| crystal | symmetry | case | theory | remark | result |
|---|---|---|---|---|---|
| MoRuCoSi3 | Pmm2, No. 25 | - | rSCAN | - | N(E) within ~0.4 eV of EF 0.432 states/eV per atom |
| Rh8CuAu | P4/m, No. 83 | - | DFT (PBEsol) | - | N(E) within ~0.4 eV of EF 1.363 states/eV per atom; VRH shear modulus G 130.5 GPa; Young's modulus E in the Hill approximation 336.4 GPa; maximum phonon frequency at Γ (simulation cell) 240.2 cm^-1; energy of mixing ΔE_mix (reference states: Rh4Cu and Rh4Au, both in space group I4/m) 1.487 meV per atom; VRH Poisson's ratio 0.289 |
| Ta3AlC2 | P63/mmc | +1% uniaxial strain along [0001] | DFT-LDA | - | N(E) within ~0.4 eV of EF 0.190 states/eV per atom |
| In2Ge2Te7 | Fd-3m | - | DFT-LDA | - | N(E) within ~0.4 eV of EF 0.867 states/eV per atom |
| Sr4Au4Bi3Sb | P-43m, No. 215 | - | MGGAC | doubtful | N(E) within ~0.4 eV of EF 0.086 states/eV per atom |
| ordered Hf0.5Zr0.5Se0.25STe0.75 | Pm, No. 6 | - | optPBE-vdW | - | N(E) within ~0.4 eV of EF 0.184 states/eV per atom |
| In6N2P2SbAs | P1, No. 1 | - | r2SCAN+SOC | - | N(E) within ~0.4 eV of EF 0.059 states/eV per atom |
| ZnYAl4 | P-3m1, No. 164 | same cell size and shape as MgYAl4 | WC | - | N(E) within ~0.4 eV of EF 0.480 states/eV per atom |
| Sr2IrCd | Cm, No. 8 | - | DFT-LDA | - | N(E) within ~0.4 eV of EF 0.567 states/eV per atom |
| Ta4Nb2Mo5W | I4/mmm | - | r2SCAN+SOC | - | N(E) within ~0.4 eV of EF 0.719 states/eV per atom |
| WNi3MgZn | I4/mmm, No. 139 | - | r2SCAN+rVV10 | - | N(E) within ~0.4 eV of EF 0.514 states/eV per atom; energy of mixing ΔE_mix (reference states: WNi3Zn2 and WNi3Mg2, both in space group P4/mmm) -12.83 meV per atom |
| NbPd2Pt | I4/mmm, No. 139 | - | DFT (PBEsol) | - | N(E) within ~0.4 eV of EF 0.518 states/eV per atom; maximum phonon frequency at Γ (simulation cell) 222.3 cm^-1; energy of mixing ΔE_mix (reference states: NbPd3 and NbPt3, both in space group I4/mmm) -11.51 meV per atom |